Simulation summary

Crystal & System & Method & Remark & Result \\
\hline
hydroxylated rutile SnO2(110), with 4.7 terminal OH and 4.7 bridging OH per nm² & reaction O-ZnMe* + H2O → O-Zn(OH)* + CH4 (co-reactant's ligand exchange; following O-H* + ZnMe2 → O-ZnMe* + CH4; the grafted Zn is bonded to one O and one OH of the surface), 1.29 nm² cell & transition-state theory on HSE06-D3(BJ)//r2SCAN+rVV10 & r2SCAN+rVV10 missed its lab check on barriers; sensitive to the slab's thickness & log10 of the gas-surface reaction rate in s⁻¹ per free site at a reactant gas pressure of 1 Torr and 100 °C -2.7; log10 of the gas-surface reaction rate in s⁻¹ per free site at a reactant gas pressure of 1 Torr and 200 °C -2.0; log10 of the gas-surface reaction rate in s⁻¹ per free site at a reactant gas pressure of 1 Torr and 300 °C -1.5; log10 of the gas-surface reaction rate in s⁻¹ per free site at a reactant gas pressure of 1 Torr and 400 °C -1.2; log10[k(100 °C)/s⁻¹], starting from the adsorbed state -1.8; log10[k(200 °C)/s⁻¹], starting from the adsorbed state 1.2 \\
reaction Ni(CH2CHCH2)(Cp)* → Ni(Cp)* + CH2CHCH2* on Ni/Si-terminated NiSi(111) precovered with 3.5 CH3 per nm² & slab cell with a surface area of 1.16 nm² & rev-vdW-DF2 & this method missed its lab check on clean surfaces' barriers; the layer rearranges into a higher form than its reference, and a lower one may exist; DFT didn't follow the whole path; it binds differently on the clean surface & transition-state destabilisation relative to the clean surface, both energies referenced to the gas (positive = less stable) 0.74 eV \\
vapor-phase ligand metathesis of WH$_{3}$Cl$_{2}$ with SiH$_{4}$ giving WH$_{4}$Cl and SiH$_{3}$Cl & - & transition-state theory with Eckart tunneling on PW6B95-D3(BJ)//ωB97X-D3(BJ) & not checked against measurements; strong spin-orbit coupling is left out & log10 k$_{HPL}$ at 100 °C (k in cm³/molecule/s) -23.6; log10 k$_{HPL}$ at 200 °C (k in cm³/molecule/s) -21.4; log10 k$_{HPL}$ at 300 °C (k in cm³/molecule/s) -19.9; log10 k$_{HPL}$ at 400 °C (k in cm³/molecule/s) -18.9 \\
clean p(2×2)-reconstructed Si(100) surface with asymmetric (buckled) dimers after uptake of 6.8 HBr/nm² & removal of one surface atom as SiBr2(g), 1.18 nm² slab cell & r2SCAN+rVV10 & not checked against measurements; a rebuilt layer, which a real surface needn't reach; an upper bound & removal energy of the most easily removed site found, with surface species providing any ligands 1.93 eV \\